First-principles data

Q: What does DD-r2SCAN give for Co_Hf in monoclinic hafnia (total magnetic moment 2 μB for q = +1 and 3 μB for q = 0, metastable configuration at q = 0) (remark: the same atoms are lower as another defect; the spin is unsure; a lower electronic state was found)?
A: The charge-state transition level (+/0) referenced to the VBM is 0.99 eV and the charge-state transition level (+/0) under the CBM is 5.59 eV.